Computed values

orthorhombic Sr₄Sn₂BiSbP₄ (#42), Ca(Sr) defect (next to 5 P and 1 Sn), 1 in every 8 substituted by PET-OMat-S (machine-learned potential) => energy of substitution 0.15 eV
rhombohedral LiPF₆ (#148), As(P) defect, 1 in every 4 substituted by DFT-r2SCAN (remark: doubtful: two programs disagree under PBEsol) => energy of substitution 2.95 eV